Simulation summary

Compound  Space group  Method  Effective mass of electrons [mₑ]  expt.
18R-ZnS  R3m  WC  0.17  ZnS (phase not stated): electron mass = 0.28 m_e (300 K)